Crystal & Symmetry & Functional & Result \\
\hline
Mg$_2$SnTe$_4$ & I-42m, tetragonal & revTPSS & energy of formation -0.55 eV per atom \\
RbKC2 & Pmmn & r2SCAN meta-GGA & volume 26.1 Å³ per atom \\
GeCO$_4$ & I-4, tetragonal & vdW-DF-cx & elastic constant C33 106.3 GPa; elastic constant C44 51.75 GPa; Poisson's ratio (Hill average) 0.269; longitudinal speed of sound in a polycrystal 5.521 km/s; transverse speed of sound in a polycrystal 3.104 km/s; elastic Debye temperature 465.8 K \\
TiFe$_2$Ga & P4/mmm, tetragonal & MACE-MPA-0 (machine-learned potential) & shear modulus (Hill average) 84.46 GPa; Young's modulus (Hill average) 215.8 GPa; elastic constant C11 294.6 GPa; elastic constant C12 97.72 GPa; elastic constant C13 130.6 GPa; elastic constant C33 177.1 GPa \\